Simulation summary

Calculations on gaseous GaO(OH)⁺ (doublet, cation of: hydroxooxogallium) with ωB97X-D3(BJ) yield a minimum Ga–O distance between central atom and ligand of 1.694 angstrom, a maximum centre-to-ligand Ga–O distance of 1.749 angstrom and a bond angle ∠(O–Ga–O) of 174 degrees.
With ωB97X-D3(BJ), we obtain for gaseous Ga(OMe)2⁻ (singlet, anion of: dimethoxogallium) a minimum Ga–O distance between central atom and ligand of 1.899 angstrom, a maximum centre-to-ligand Ga–O distance of 1.931 angstrom and a bond angle ∠(O–Ga–O) of 97 degrees.
With DFT-r2SCAN, we obtain for Ga2O3 (C2/m) (β-gallia-type structure, axes b < c < a, β = 104°, in compression along [010], other stresses relaxed) (remark: past the first instability in r2SCAN) a smallest gallium–oxygen separation at maximum stress between atoms that were neighbours at zero strain of 1.8 angstrom and a d_max(Ga–O) at peak stress over pairs that are neighbors at zero strain of 2.39 angstrom.